Calculated properties

compound  symmetry  theory  remark  ΔE‡(CO* dissociation, MLIP//MLIP) [eV]  transition-state energy for CO dissociation (MLIP energies and geometries) [eV]
ordered ScHf0.5Ti0.5Ir2(110) surface  No. 71  PET-MAD, on structures that it relaxed and DFT didn't  on the HfTiIr2 side of (110), next to Hf, Ir and Ti  0.72  -1.10